Simulation summary

RPBE//rev-vdW-DF2 predicts that the surface reaction CH3CH_ads → CH3C_ads + H_ads on single-crystal Rh(100) has a forward barrier Ea,fwd, referenced to the adsorbed reactant of 0.07 eV.